Fr$_2$SeBr$_4$Cl$_2$ [I4/mmm] was studied in r²SCAN+rVV10, where its nearest-neighbour Se–Cl distance equals 2.43 Å, its nearest-neighbour Se–Br distance equals 2.59 Å and its nearest-neighbour Fr–Cl distance equals 3.75 Å.
CrMn$_2$Ir$_5$ [Pbam] was studied in DFT-r2SCAN, where its nearest-neighbour Cr–Ir distance equals 2.65 Å and its nearest-neighbour Mn–Ir distance equals 2.67 Å.